Relaxed structures from a DFT study of the ligand transfer F* + SiCl(CH3)3 → Cl* + SiF(CH3)3, which hands Cl to a top Si atom (originally bonded to 3 O and 1 F) on amorphous SiO2 with 4.1 F per nm²

They can include metastable forms and reference structures, such as a clean host or a free molecule. Learned potentials proposed many of the starting structures, and made any amorphous part.

A slab (C3ClF6H15O54Si30), relaxed in r2SCAN+rVV10 with the first 43 atoms held:
109
Lattice="12.0481 0 0 -0.1842 12.0409 0 0 0 27.5" pbc="T T F"
H 6.495 8.504 6
H 1.397 2.37 6.221
H 5.891 4.253 6.189
H 11.44 11.547 6.235
O 0.269 11.591 6.618
O 0.771 2.226 6.933
O 8.161 3.645 7.092
H 10.633 4.226 7.212
Si 6.606 3.958 7.436
Si 6.571 8.685 7.449
Si 0.771 0.764 7.654
O 7.192 10.182 7.743
H 2.94 4.14 7.884
Si 9.444 3.98 8.027
O 5.941 2.668 8.148
O 7.549 7.546 8.092
O 5.076 8.57 8.086
O 2.237 0.405 8.21
O 6.488 5.182 8.481
O 9.145 0.083 8.704
O 11.695 0.874 8.784
O 9.067 5.368 8.81
O 3.884 10.753 8.875
O 9.703 2.679 8.951
Si 7.654 6.183 8.968
Si 7.948 10.878 9
Si 3.326 0.06 9.347
Si 10.2 1.178 9.301
Si 2.994 4.342 9.335
Si 4.285 9.267 9.312
Si 5.335 2.545 9.649
O 8.806 9.659 9.647
O 4.435 1.199 9.654
O 2.707 5.875 9.705
O 2.968 8.441 9.835
O 4.384 3.811 9.963
O 1.833 3.47 10.075
O 6.863 11.426 10.101
O 7.36 6.45 10.524
O 5.329 9.28 10.562
Si 2.962 7.071 10.73
O 2.308 11.819 10.685
O 6.532 2.605 10.753
O 10.303 1.107 10.918
Si 9.236 9.625 11.226
O 11.588 3.343 11.388
O 4.441 6.92 11.377
Si 1.155 3.3 11.525
O 8.934 3.238 11.63
O 9.226 8.067 11.607
O 10.67 10.274 11.582
Si 7.017 11.51 11.71
Si 10.338 2.448 11.849
O 1.753 7.088 11.805
Si 7.993 7.057 11.886
Si 5.265 8.242 11.853
Si 7.549 2.477 11.969
O 7.843 0.889 12.119
O 1.642 1.891 12.131
O 8.085 10.367 12.11
Si 2.107 0.344 12.159
O 1.561 4.543 12.478
O 6.701 7.843 12.483
O 5.608 11.352 12.475
O 11.475 6.136 12.74
O 0.679 11.518 12.728
Si 1.05 6.04 12.832
O 8.715 5.999 12.875
O 4.349 8.857 13.025
Si 11.337 10.742 12.998
O 3.418 0.272 13.115
O 10.446 2.075 13.41
O 7.01 2.947 13.418
Si 10.137 6.096 13.667
Si 4.669 11.861 13.707
O 11.645 9.414 13.868
O 10.246 11.588 13.85
O 1.551 6.388 14.321
O 5.653 0.987 14.481
Si 9.938 0.957 14.461
F 10.205 4.785 14.535
O 10.144 7.381 14.642
Si 4.2 9.112 14.607
Si 6.968 1.907 14.673
O 8.35 1.055 14.776
H 2.548 2.354 14.78
O 4.408 10.697 14.801
O 2.76 8.624 15.116
Si 11.097 8.586 15.142
H 0.834 2.583 15.17
F 5.313 8.335 15.396
Si 1.754 7.434 15.53
H 1.806 11.327 15.47
C 1.842 2.558 15.589
F 10.677 1.211 15.819
F 6.782 2.728 15.99
H 2.066 3.552 15.984
O 0.325 8.038 15.959
F 10.245 9.502 16.083
H 0.196 11.616 16.166
C 1.268 11.63 16.371
F 2.359 6.657 16.746
H 4.426 0.871 16.87
Si 1.992 1.282 16.94
H 1.468 10.886 17.146
C 3.72 1.232 17.622
H 4.047 2.222 17.943
H 3.775 0.563 18.483
Cl 0.726 1.852 18.481

A slab (C3ClF6H15O54Si30), relaxed in r2SCAN+rVV10 with the first 43 atoms held:
109
Lattice="12.0481 0 0 -0.1842 12.0409 0 0 0 27.5" pbc="T T F"
H 6.495 8.504 6
H 1.397 2.37 6.221
H 5.891 4.253 6.189
H 11.44 11.547 6.235
O 0.269 11.591 6.618
O 0.771 2.226 6.933
O 8.161 3.645 7.092
H 10.633 4.226 7.212
Si 6.606 3.958 7.436
Si 6.571 8.685 7.449
Si 0.771 0.764 7.654
O 7.192 10.182 7.743
H 2.94 4.14 7.884
Si 9.444 3.98 8.027
O 5.941 2.668 8.148
O 7.549 7.546 8.092
O 5.076 8.57 8.086
O 2.237 0.405 8.21
O 6.488 5.182 8.481
O 9.145 0.083 8.704
O 11.695 0.874 8.784
O 9.067 5.368 8.81
O 3.884 10.753 8.875
O 9.703 2.679 8.951
Si 7.654 6.183 8.968
Si 7.948 10.878 9
Si 3.326 0.06 9.347
Si 10.2 1.178 9.301
Si 2.994 4.342 9.335
Si 4.285 9.267 9.312
Si 5.335 2.545 9.649
O 8.806 9.659 9.647
O 4.435 1.199 9.654
O 2.707 5.875 9.705
O 2.968 8.441 9.835
O 4.384 3.811 9.963
O 1.833 3.47 10.075
O 6.863 11.426 10.101
O 7.36 6.45 10.524
O 5.329 9.28 10.562
Si 2.962 7.071 10.73
O 2.308 11.819 10.685
O 6.532 2.605 10.753
O 10.306 1.107 10.919
Si 9.247 9.625 11.222
O 11.595 3.344 11.389
O 4.438 6.924 11.384
Si 1.161 3.298 11.529
O 8.943 3.237 11.632
O 9.229 8.069 11.604
O 10.689 10.265 11.571
Si 7.028 11.511 11.71
O 1.742 7.078 11.795
Si 10.346 2.447 11.852
Si 7.992 7.064 11.881
Si 5.262 8.249 11.857
Si 7.555 2.481 11.966
O 7.848 0.893 12.12
O 1.644 1.887 12.139
O 8.104 10.375 12.107
Si 2.117 0.341 12.162
O 1.573 4.535 12.488
O 6.702 7.852 12.482
O 5.628 11.344 12.485
O 0.694 11.508 12.74
Si 1.064 6.033 12.844
O 11.485 6.117 12.787
O 8.711 6.001 12.861
O 4.345 8.867 13.027
Si 11.347 10.734 12.991
O 3.445 0.274 13.089
O 10.464 2.075 13.413
O 7.024 2.951 13.418
Si 10.121 6.084 13.676
Si 4.684 11.869 13.707
O 10.249 11.583 13.829
O 11.64 9.407 13.87
O 1.613 6.405 14.311
O 5.676 0.989 14.483
Si 9.962 0.952 14.458
F 10.129 4.77 14.536
O 10.12 7.376 14.644
Si 4.173 9.133 14.604
Si 6.989 1.911 14.672
O 8.377 1.069 14.788
O 4.414 10.711 14.806
H 2.616 2.267 14.925
Si 11.088 8.57 15.137
O 2.713 8.689 15.097
H 1.286 1.177 15.346
F 5.252 8.328 15.413
Si 1.763 7.452 15.521
C 2.181 1.671 15.73
F 10.724 1.155 15.816
O 0.313 8.01 15.949
H 2.902 0.9 16.014
F 6.796 2.732 15.99
F 10.252 9.492 16.089
Cl 0.338 4.115 16.54
F 2.421 6.736 16.748
H 3.681 4.283 16.956
Si 1.767 2.742 17.195
C 3.26 3.685 17.765
H 4.035 2.995 18.111
H 0.088 1.247 18.198
C 0.984 1.753 18.558
H 3.016 4.362 18.585
H 1.68 0.996 18.929
H 0.701 2.391 19.397

A slab (C3ClF6H15O54Si30), relaxed in r2SCAN+rVV10 with the first 43 atoms held:
109
Lattice="12.0481 0 0 -0.1842 12.0409 0 0 0 27.5" pbc="T T F"
H 6.495 8.504 6
H 1.397 2.37 6.221
H 5.891 4.253 6.189
H 11.44 11.547 6.235
O 0.269 11.591 6.618
O 0.771 2.226 6.933
O 8.161 3.645 7.092
H 10.633 4.226 7.212
Si 6.606 3.958 7.436
Si 6.571 8.685 7.449
Si 0.771 0.764 7.654
O 7.192 10.182 7.743
H 2.94 4.14 7.884
Si 9.444 3.98 8.027
O 5.941 2.668 8.148
O 7.549 7.546 8.092
O 5.076 8.57 8.086
O 2.237 0.405 8.21
O 6.488 5.182 8.481
O 9.145 0.083 8.704
O 11.695 0.874 8.784
O 9.067 5.368 8.81
O 3.884 10.753 8.875
O 9.703 2.679 8.951
Si 7.654 6.183 8.968
Si 7.948 10.878 9
Si 3.326 0.06 9.347
Si 10.2 1.178 9.301
Si 2.994 4.342 9.335
Si 4.285 9.267 9.312
Si 5.335 2.545 9.649
O 8.806 9.659 9.647
O 4.435 1.199 9.654
O 2.707 5.875 9.705
O 2.968 8.441 9.835
O 4.384 3.811 9.963
O 1.833 3.47 10.075
O 6.863 11.426 10.101
O 7.36 6.45 10.524
O 5.329 9.28 10.562
Si 2.962 7.071 10.73
O 2.308 11.819 10.685
O 6.532 2.605 10.753
O 10.303 1.105 10.918
Si 9.241 9.622 11.223
O 11.591 3.34 11.383
O 4.441 6.918 11.375
Si 1.157 3.301 11.527
O 8.937 3.235 11.633
O 9.223 8.067 11.611
O 10.684 10.265 11.559
Si 7.02 11.506 11.711
Si 10.342 2.446 11.849
O 1.753 7.088 11.806
Si 7.986 7.059 11.886
Si 5.258 8.244 11.854
Si 7.551 2.475 11.969
O 7.842 0.887 12.119
O 1.648 1.895 12.141
O 8.096 10.37 12.108
Si 2.12 0.348 12.162
O 1.556 4.545 12.483
O 6.695 7.845 12.486
O 5.616 11.342 12.483
O 11.465 6.134 12.725
O 0.694 11.515 12.725
Si 1.04 6.043 12.83
O 8.704 5.991 12.867
O 4.326 8.857 13.014
Si 11.351 10.737 12.972
O 3.434 0.282 13.112
O 10.459 2.076 13.41
O 7.024 2.934 13.427
Si 10.128 6.095 13.654
Si 4.677 11.855 13.715
O 11.651 9.411 13.847
O 10.256 11.581 13.817
O 1.522 6.399 14.326
Si 9.97 0.943 14.453
O 5.678 0.967 14.495
F 10.21 4.787 14.527
O 10.131 7.389 14.614
Si 4.174 9.109 14.599
Si 6.997 1.879 14.671
O 8.383 1.037 14.776
O 4.402 10.688 14.8
O 2.727 8.638 15.108
Si 11.072 8.598 15.116
F 5.277 8.298 15.368
Si 1.718 7.454 15.53
H 7.236 6.692 15.721
F 10.732 1.169 15.803
F 6.842 2.695 15.999
O 0.288 8.061 15.956
F 10.206 9.521 16.037
H 7.992 5.128 16.086
H 4.537 5.493 16.377
C 7.677 6.084 16.513
F 2.299 6.691 16.765
H 8.565 6.601 16.882
H 5.08 3.95 17.05
C 4.898 5 17.281
Si 6.459 5.801 17.891
H 4.106 5.058 18.028
Cl 5.947 7.673 18.652
H 7.539 3.845 18.914
C 7.23 4.829 19.275
H 8.112 5.337 19.668
H 6.529 4.685 20.098
